formula	space group	theory	density of states within about 0.2 eV of the Fermi level [states/eV per atom]	spin polarisation near the Fermi level [%]	largest spin moment on one atom [μB]
tetragonal KRuMnAs$_{2}$	I$\bar{4}$m2, No. 119	PBEsol	0.475	-47.81	2.497